DFT results

Crystal & Case & Method & Remark & Result \\
\hline
SiFI$_{2}$* → SiFI* + I* on the Si-terminated C54-TiSi$_{2}$(111) surface & - & r²SCAN+rVV10//rev-vdW-DF2 & the same calculation in rev-vdW-DF2 missed its lab check & forward activation barrier from the adsorbed reactant 0.08 eV \\
the reaction Mo(NH)F* → MoF* + NH* on Mo/N-terminated β-Mo2N(001) & - & optB88-vdW//rev-vdW-DF2 & the same calculation in rev-vdW-DF2 missed its lab check; the barrier may be far too high, as the path may not begin at the reactant's lowest pose & forward activation barrier from the adsorbed reactant 1.19 eV \\
reaction Rh(acac)(cod)* → Rh(acac)* + cod* on Rh(111) precovered with 3.8 NH per nm² & 1.57 nm² cell, acac: acetylacetonate, cod: 1,5-cyclooctadiene & RPBE//rev-vdW-DF2 & DFT didn't follow the whole path; the reactant is unbound in this method, so this means little & forward activation barrier from the adsorbed reactant 2.17 eV \\
elementary step CH$_{2}$C(CH$_{2}$)NH* → CH$_{2}$C(CH$_{2}$)N* + H* on the Ni-terminated (100) surface of δ-Ni$_{2}$Si (axes b < a < c) & - & r²SCAN+rVV10//rev-vdW-DF2 & the same calculation in rev-vdW-DF2 missed its lab check & forward activation barrier from the adsorbed reactant 1.14 eV \\
reaction Ni(Me-amd)2* → Ni(CH3NC(CH3)NCH2)(Me-amd)* + H* on Ni/Si-terminated NiSi(111) & Me-amd: N,N'-dimethylacetamidinate & r²SCAN+rVV10//rev-vdW-DF2 & the same calculation in rev-vdW-DF2 missed its lab check & forward activation barrier from the adsorbed reactant 1.48 eV; E$_{TS}$ relative to the gas-phase reactant -3.86 eV \\
surface dissociation step H$_{2}$(ad) → 2 H(ad) on molybdenum(110) with a pre-existing fluorine coverage of 10.7 atoms per nm² & slab area 1.12 × 10⁻¹⁴ cm² per cell & r²SCAN+rVV10//rev-vdW-DF2 & the same calculation in rev-vdW-DF2 missed its lab check on clean surfaces' barriers; an adsorbed state may be short-lived; the layer has a lower arrangement that the search missed & forward activation barrier from the adsorbed reactant 0.16 eV \\
reaction Ru(PhEt)* → Ru(cyclo[C(CHCH3)CHCHCHCHCH])* + H* on Ru(0001) & PhEt: ethylbenzene & r²SCAN+rVV10//rev-vdW-DF2 & the same calculation in rev-vdW-DF2 missed its lab check & forward activation barrier from the adsorbed reactant 0.77 eV \\
dissociation of adsorbed CHNH$_{2}$ into CHNH* and H* on Si-terminated Mo$_{3}$Si(110) & - & RPBE//rev-vdW-DF2 & - & forward activation barrier from the adsorbed reactant 1.23 eV \\
loss of one N atom from adsorbed HCN to the Ni(111) surface, leaving CH* and N* & - & r²SCAN+rVV10//rev-vdW-DF2 & the same calculation in rev-vdW-DF2 missed its lab check & forward activation barrier from the adsorbed reactant 1.43 eV; E$_{TS}$ relative to the gas-phase reactant -0.49 eV \\
MoSi$_{2}$(10$\bar{1}$1) surface reaction SiH$_{3}$Cl* → SiH$_{2}$Cl* + H* (hexagonal crystal structure, Si-terminated slab) & - & optB88-vdW//rev-vdW-DF2 & the same calculation in rev-vdW-DF2 missed its lab check; the saddle is mainly another motion than the bond's breaking; further bonds break past the saddle & forward activation barrier from the adsorbed reactant 0.28 eV; E$_{TS}$ relative to the gas-phase reactant -0.13 eV \\
the reaction SiH(CH3)2* → SiHCH3* + CH3* on Ir(111) & - & RPBE//rev-vdW-DF2 & the path may rise further; only an estimate, as no saddle converged; a reactant or product has no intact minimum; further bonds break past the saddle & forward activation barrier from the adsorbed reactant 0.17 eV \\
N(CH$_{3}$)$_{2}$ ligand detachment from Ti(N(CH$_{3}$)$_{2}$)(NH$_{3}$)* to give Ti(NH$_{3}$)* and N(CH$_{3}$)$_{2}$* on the N/Ti termination of TiN(100) & - & rev-vdW-DF2 & this method missed its lab check; only an estimate, as no saddle converged; the top lies below the separated reactants or products & forward activation barrier from the adsorbed reactant 1.04 eV \\
surface reaction AlH(CH$_{3}$)I* → Al(CH$_{3}$)I* + H* on the Al-terminated γ-TiAl(110) surface & - & rev-vdW-DF2 & this method missed its lab check; the saddle has no imaginary mode on a rigid slab; the saddle is mainly another motion than the bond's breaking & forward activation barrier from the adsorbed reactant 0.01 eV; E$_{TS}$ relative to the gas-phase reactant -1.89 eV \\
the reaction Rh(acac)3* → Rh(CH3C(O)CHC(CH2)O)(acac)2* + H* on Si-terminated MnP-type RhSi(011) (axes b < a < c) & acac: acetylacetonate & RPBE//rev-vdW-DF2 & the barrier may be too low, as DFT didn't follow the whole path; the reactant is unbound in this method, so this means little & forward activation barrier from the adsorbed reactant 1.00 eV \\
the reaction CHOH* → CH* + OH* on Si-terminated CoSi2(111) & - & RPBE//rev-vdW-DF2 & - & forward activation barrier from the adsorbed reactant 0.57 eV \\
dissociation of adsorbed CH$_{3}$I into CH$_{3}$* and I* on Si-terminated NiSi$_{2}$(111) & - & rev-vdW-DF2 & this method missed its lab check & forward activation barrier from the adsorbed reactant 0.57 eV; E$_{TS}$ relative to the gas-phase reactant 0.19 eV \\
fragmentation of adsorbed Al(CH$_{3}$)F into AlF and CH$_{3}$ adspecies on Al-terminated Al$_{3}$Ta(110) & - & rev-vdW-DF2 & this method missed its lab check; the saddle has no imaginary mode on a rigid slab & forward activation barrier from the adsorbed reactant 0.90 eV \\
the reaction Ru(C6H6)(chd)* → Ru(cyclo[CH2CHCHCHCHCH])(C6H6)* + H* on Al-terminated RuAl(100) & chd: 1,3-cyclohexadiene & RPBE//rev-vdW-DF2 & the barrier may be too low, as DFT didn't follow the whole path; the reactant is unbound in this method, so this means little & forward activation barrier from the adsorbed reactant 1.12 eV \\
the reaction SiIOCH3* → SiOCH3* + I* on Si-terminated NbSi2(10-12) & - & optB88-vdW//rev-vdW-DF2 & the same calculation in rev-vdW-DF2 missed its lab check; the surface itself rearranges & forward activation barrier from the adsorbed reactant 0.18 eV \\
the reaction CpH* → (Cp)* + H* on Si-terminated PtSi(011) (axes b < a < c) & - & r²SCAN+rVV10//rev-vdW-DF2 & the same calculation in rev-vdW-DF2 missed its lab check; a much lower path may exist & forward activation barrier from the adsorbed reactant 1.56 eV; E$_{TS}$ relative to the gas-phase reactant -1.02 eV \\
decomposition of adsorbed Al(CH$_{3}$)$_{2}$Cl to adsorbed Al(CH$_{3}$)Cl and adsorbed CH$_{3}$ on Al/Co-terminated CoAl(110) & - & rev-vdW-DF2 & this method missed its lab check; it probably has a faster way to split & forward activation barrier from the adsorbed reactant 0.22 eV; E$_{TS}$ relative to the gas-phase reactant -1.34 eV \\
CH$_{3}$C(CH$_{2}$)CH$_{3}$ ligand detachment from Sc(CH$_{3}$C(CH$_{2}$)CH$_{3}$)Br$_{2}$* to give ScBr$_{2}$* and CH$_{3}$C(CH$_{2}$)CH$_{3}$* on the Al/Sc termination of Al$_{3}$Sc(111) & - & rev-vdW-DF2 & this method missed its lab check & forward activation barrier from the adsorbed reactant 0.76 eV \\
SiH$_{3}$OC(CH$_{3}$)(CHC(CH$_{3}$)(O))(ads) → SiH$_{2}$OC(CH$_{3}$)(CHC(CH$_{3}$)(O))(ads) + H(ads) on CoSi(100) (Co/Si-terminated) & - & r²SCAN+rVV10//rev-vdW-DF2 & the same calculation in rev-vdW-DF2 missed its lab check; a lower, chelated state may have been missed; it probably has a faster way to split; the slab's lower magnetic state isn't used & forward activation barrier from the adsorbed reactant 0.22 eV \\
reaction Al(iPr-amd)(CH3)2* → Al(iPr-amd)(CH3)* + CH3* on Cu(111) & iPr-amd: N,N'-diisopropylacetamidinate & optB88-vdW//rev-vdW-DF2 & the same calculation in rev-vdW-DF2 missed its lab check & forward activation barrier from the adsorbed reactant 0.80 eV; E$_{TS}$ relative to the gas-phase reactant -0.37 eV \\